zinc-blende ZnS (F-43m), vacancy of S next to interstitial H, charge +1, C2v symmetry, local vibrational mode: the highest of 3, an asymmetric Zn-H-Zn stretch by DFT-r2SCAN → kinetic energy distribution (KED) fraction for the H atom in the defect 0.99, vibration angle of the defect's H atom from a ⟨110⟩ direction 0 deg
the reaction SiH* → H* + Si* on Co/Si-terminated CoSi2(110) by RPBE//rev-vdW-DF2 (remark: not checked against measurements) → ΔE_rxn (species adsorbed separately) 0.41 eV
a shorted capacitor of polar (Pca21) ZrO2 (001) between Ti-ended TiN(111) electrodes, 8 cation planes thick, rock-salt TiN strained to fit the film, abrupt single-domain model, polarization counted from cubic fluorite, with 1/2 N added for each outermost cation at its top interface, polarized toward the top interface by PBEsol with a finer k-mesh on r2SCAN+rVV10 geometries (remark: the same calculation in HSE06 missed its lab check) → n-type Schottky barrier with polarisation pointing away from the interface 0.79 eV, n-type SBH (polarization into the interface) 0.43 eV, hole injection barrier at the electrode from which the polarization points away 3.07 eV, hole Schottky barrier height with polarization pointing toward the interface 3.43 eV
aqueous [VCl5(H2O)]⁻, octahedral, doublet by ωB97M-V/SMD//B3LYP-D4 with 12 explicit outer waters → net IAO charge on the outer-sphere waters 0.03 e
slab model of the orthorhombic Pca21 ZrO2 (001) surface (free-standing, 6 cation layers), polar axis c, 1×2 cell, with 2 × (OH⁻ added on the positive face and H⁺ added on the negative face), doped with 1 N for O and 1 F for O per 53 Å² cell, dopants in the middle layers by PBEsol on r2SCAN+rVV10 geometries (remark: not checked against measurements) → solution energy of N taking up HF and NH3 and giving off H2O 1.551 eV per N
Ga2O3 (R-3c, no. 167), corundum-type, [10-10] tensile loading, remaining stresses kept at zero by DFT-r2SCAN (remark: this method missed its lab check) → ideal strength in tension (first peak of the true stress vs. strain curve) 16.9 GPa, σ_ideal/E 0.056
monoclinic HfO2 (P21/c), Sr on Hf's site next to W on Hf's site, charge -1, spin 1/2, about C1 symmetry, nucleus: O with 1 W at 1.95 Å and 2 Hf at 2.14 to 2.16 Å, 1.95 Å from the atom with the most spin by DFT-HSE06 → ¹⁷O HFC principal value Aii (lowest in magnitude) 6.91 MHz, principal component of A(¹⁷O) with the second-largest magnitude -8.57 MHz, largest-magnitude principal value of the ¹⁷O hyperfine tensor 9.47 MHz, core-polarization contribution to the ¹⁷O isotropic hyperfine coupling constant 1.85 MHz
α-quartz SiO2, (N_O–Zr_Si) defect complex, net charge +1 e by DFT-r2SCAN (remark: such values missed their lab check) → initial-state chemical shift of the oxygen 1s binding energy for one atom 3.3 Å from the centre of the defect, referenced to the perfect lattice 2.08 eV, initial-state O 1s core-level binding-energy shift relative to the perfect crystal (single atom 3.4 Å from the defect center, lower value of the 2 inequivalent sites at that distance) 0.93 eV, O 1s BE(defective) − BE(pristine), initial state only, single atom, higher-valued of 2 kinds of site at 3.4 Å from the defect centre 2.09 eV, initial-state chemical shift of the oxygen 1s binding energy for one atom 3.5 Å from the centre of the defect, referenced to the perfect lattice 0.49 eV, initial-state chemical shift of the silicon 2p binding energy for one atom 3.6 Å from the centre of the defect, referenced to the perfect lattice 0.53 eV, initial-state chemical shift of the oxygen 1s binding energy for one atom 3.7 Å from the centre of the defect, referenced to the perfect lattice 0.89 eV